| Crystal | System | Functional | Remark | Integrated IR intensity of a single line as high as the loss peak, per cell [km/mol] |
|---|---|---|---|---|
| hydroxylated α-cristobalite SiO<sub>2</sub>(101) (single silanols, 4.9 OH/nm²) | loss peak (mostly the O-H stretch of hydrogen-bonded OH bonded to Si) in the infrared difference spectrum (after less before, reacting groups only, field normal to the surface, 20 cm-1 line width) of the step O-HfCl3* + NH3 → O-HfCl2(NH2)* + HCl (earlier: HfCl4 binds at O-H and loses Cl as HCl), slab model with a cell area of 1.6 nm² | r2SCAN+rVV10 | not checked against measurements; the product may have lower forms | 110 |